Computed values

hexagonal ReB$_{2}$ | r²SCAN | energy of formation: -0.44 eV per atom
SbBN2 (Cm), at 12 GPa | rev-vdW-DF2 | density of states within about 0.4 eV of the Fermi level: 0.189 states/eV per atom